First-principles data

RbIn₅S₈ (C2/m), chlorine substitutional on sulfur (site 4 of 4), 1 out of 16 by HSE06 (remark: doubtful: it includes the strain energy of another functional's geometry) → energy of substitution 0.3 eV
ordered In₀.₄Al₀.₆Sb (I4̄m2), (100) slab, 8.9 Å slab by HSE06 → IP 5.1 eV
Ba₃FeO₄ (R3̄c), gallium substitutional on iron, 1 out of 4 by HSE06 → calculated widest gap in the density of states around E_F 2.245 eV, calculated HOMO-LUMO energy gap ΔE_HL 0.000 eV, largest atomic spin magnetic moment 3.512 μB
MgTl₂SiSe₄ (I4̄2m), phosphorus substitutional on selenium, 1 out of 16 by HSE06 (remark: doubtful: it includes the strain energy of another functional's geometry) → energy of substitution 2.5 eV
RuGa (P4/mmm), under -1.5% of biaxial strain in the (001) plane by MGGAC → DOS near E_F (about ±0.4 eV) 0.768 states/eV per atom
ScNbGe (I4/mmm) by PET-MAD-S 1.6 (machine-learned potential) → single-crystal elastic constant C11 123.0 GPa, single-crystal elastic constant C12 124.6 GPa, single-crystal elastic constant C13 52.47 GPa, single-crystal elastic constant C33 198.0 GPa, single-crystal elastic constant C44 54.49 GPa
TaNiP (Pnma), (010) slab, 5.3 Å slab by r²SCAN → DOS near E_F (about ±0.2 eV) 0.770 states/eV per atom
PdIn2, (111) film, about 7 Å thick by r²SCAN (remark: doubtful) → DOS near E_F (about ±0.2 eV) 0.522 states/eV per atom